formula  case  functional  remark  result
In0.5Ga0.5P(001)-(2×2):H  band of the symmetric C-H stretch of CH3 bonded to Zn (one mode per cell) at the reacting site after the step Zn(CH3)2(g) + H* → ZnCH3* + CH4(g) (at a surface P atom; with one H on each dimer), A_cell = 1.3 nm²  r2SCAN+rVV10  the product may have lower forms  mean bond distance of the stretching bonds 1.092 angstrom; axial component of the bond's Cartesian interatomic force constant 30.5 eV/Å²
a-Si3N4 with 4.3 NH2 sites/nm² and 4.3 NH sites/nm²  band of the symmetric N-H stretch of weakly hydrogen-bonded NH2 bonded to Si (one mode per cell) at the reacting site before the step N-H* + SiMe3(NMe2) → N-SiMe3* + HNMe2, A_cell = 1.2 nm²  PBEsol  one small patch, and a learned potential made the glass  mean bond distance of the stretching bonds 1.030 angstrom